Simulation summary

gas-phase reaction GaEt3 + H2O → GaEt2(OH) + C2H6 by ωB97M-V//PBE0-D3(BJ) (remark: not checked against measurements) => reaction enthalpy at 298 K -88.5 kJ mol⁻¹, ΔG_rxn at 298 K and 1 bar -90 kJ mol⁻¹, ΔG_rxn at 500 K and 1 bar -92 kJ mol⁻¹, ΔG_rxn at 700 K and 1 bar -94 kJ mol⁻¹
HF₂⁻ attack in water that cleaves the Ge–O bond of Ge(OH)₂F-OSiH₃ (a molecular model of SiGe oxide), 3 extra explicit H2O, [etchant] = 1 M, associative pathway by ωB97M-V/SMD//B3LYP-D4 (remark: this method missed its lab check) => G(TS4) − G(separated reactants) for Ge-O cleavage at 25 °C -1.8 kJ mol⁻¹, Gibbs free energy change from the separated reactants to the product complex at 25 °C -18.6 kJ mol⁻¹
monoclinic ZrO₂ in P2₁/c, #14, defect pair of Si at the Zr position and an O vacancy defect, ground-state structure at each charge state q by r2SCAN (remark: not checked against measurements) => relaxation volume ΔV_rel of the -1 charge state, Fermi energy at the valence band edge 4.7 Å3, relaxation volume at charge -1, Fermi level at the bottom of the conduction band 4.6 Å3
Ca atom dissolved interstitially in amorphous Si₃N₄, for q = 0, averaged over cells with only the lowest-energy site of each counted by r2SCAN (remark: a learned potential made the glass; the guest binds to a flaw of the glass in some cells) => QB(Ca) 1.57 e, total spin moment of the cell 0 μB